First-principles data

compound  space group  theory  remark  highest phonon wavenumber at q = 0 (without LO–TO splitting) [cm-1]
BaMgBiH  P4/nmm  PBEsol  without LO-TO splitting  740